DFT results

collision-limit rate theory on r2SCAN-D4//ωB97X-D3(BJ) run on gas-phase proton-transfer reaction SnCl2 + H2O2 → Sn(OOH)Cl + HCl (remark: the same calculation in ωB97M-V missed its lab check on rates; no saddle was found, and the real rate may be far lower; a second search found a slower path, over a saddle) finished: log10 of the upper-bound bimolecular rate constant in cm³/(molecule·s) at 100 °C (high-pressure limit) = -16.1, log10 of the upper-bound bimolecular rate constant in cm³/(molecule·s) at 200 °C (high-pressure limit) = -14.8, log10 of the upper-bound bimolecular rate constant in cm³/(molecule·s) at 300 °C (high-pressure limit) = -13.9, log10 of the upper-bound bimolecular rate constant in cm³/(molecule·s) at 400 °C (high-pressure limit) = -13.3
HSE06+rVV10 on r2SCAN+rVV10 geometries run on Fe single atom on a free-standing 1H-WSe2 monolayer with a single O-for-Se substitution in the top Se layer (remark: not checked against measurements; assumes that the spin changes freely) finished: through-sheet diffusion barrier from above, starting at the landing site = 1.82 eV, out-of-plane diffusion barrier across the sheet from the bottom side, from the landing site = 1.18 eV
ωB97X-D3(BJ) run on vapor-phase conversion of W(CH3)6 to W(N(CH3)2)(CH3)5 by ligand exchange with SiH3N(CH3)2 (byproduct SiH3CH3) finished: length of the first reactant's tungsten–carbon bond undergoing reaction = 2.13 Å, W-C Mayer BO (reacting bond, reactant 1) = 1.09, net charge on the W atom in reactant 1 by Hirshfeld partitioning = 0.64 e, second reactant's reacting Si–N bond length = 1.72 Å, BO_Mayer(Si–N) of the reacting bond in reactant 2 = 1.11, q_Hirshfeld(Si) in reactant 2 = 0.34 e
HISS run on missing O atom near the SiO2-on-4H-SiC interface on the polar faces (model 3), 0.6 Å into the amorphous SiO2 from interface 2, the C face, (000-1), of 4H-SiC against SiO2, at a site bonded to 1 C + 1 Si (remark: one site in one model; not converged with the cell's size; the same calculation in HSE06 missed its lab check) finished: U_eff (q = +1) = -1.12 eV
r²SCAN run on amorphous InGaZnO4 cooled from the melt at 3 K/ps, O atom (bonded to 2 In and 1 Ga; 3.37 Å from the defect) at an O vacancy holding one H (charge -1; as H on metal; the missing O was bonded to 2 In and 1 Zn; nearest metals In at 1.8 Å, In at 1.9 Å, Zn at 2.2 Å, Ga at 3.3 Å and Zn at 3.5 Å) (remark: such values missed their lab check; a learned potential made the glass; it may ionize in a larger cell; metals trap two of the electrons, and in HSE06 such forms are almost never as stable as charge +1) finished: C_Q(¹⁷O) = 5.59 MHz, EFG asymmetry parameter η = 0.45
transition-state theory with Eckart tunneling on ωB97M-V//ωB97X-D3(BJ) run on gas-phase reaction Ru(C2H5)Cp(CO)2 + Si(OH)(OSiH3)3 → Ru(C2H5)(OH)(CO)2 + Si(OSiH3)3(cyclo[CHCHCHCHCH]), second reactant: a molecular model of a lone silanol; surface modeled: silica (remark: not checked against measurements; another of the model's groups binds in the highest saddle, which may lie too low) finished: log10(k∞/cm³ molecule⁻¹ s⁻¹) at 100 °C = -48.1, log10(k∞/cm³ molecule⁻¹ s⁻¹) at 200 °C = -39.9, log10(k∞/cm³ molecule⁻¹ s⁻¹) at 300 °C = -34.9, log10(k∞/cm³ molecule⁻¹ s⁻¹) at 400 °C = -32.2
r2SCAN+rVV10 run on amorphous-phase GeSe2, one Xe atom, bottleneck of one cell, d(center–nearest atom) = 2.23 Å in the unperturbed host, guest–host d_min = 3.33 Å for Xe···Se (remark: not checked against measurements; a learned potential made the glass; what the saddle joins is unconfirmed; counted from a lower form of the glass; the top is approximate, as no saddle converged) finished: Ea for permeation (highest transition state on the easiest route through the glass vs. the free gas) = 1.66 eV, activation energy for diffusion, from the most stable site to the top of the easiest path through the glass = 1.81 eV, zero-point vibrational energy correction to the permeation barrier height = 0.01 eV
RPBE run on a regular Si-Si bond near the interface of SiO2 on relaxed Si0.25Ge0.75(001), 0.7 Å into the Si0.25Ge0.75 from interface 2, total charge 0, reaction: Si-Si + H2O → Si-OH + H-Si (remark: one path at one site in one model; the bonds that change differ from those named; not checked against measurements) finished: ΔETS vs. neutral site + H2O(g) = 2.38 eV, energy of the final state with respect to the neutral site plus free H2O = 1.02 eV